Calculated properties

When Pd at the Σ5 (210)[001] symmetric tilt grain boundary in fcc Rh (one solute atom per 0.81 nm²) is calculated with DFT-PBEsol (remark: the same calculation in r2SCAN missed its lab check), the E_seg,min (from a bulk Rh substitutional site, negative if bound) is -0.40 eV.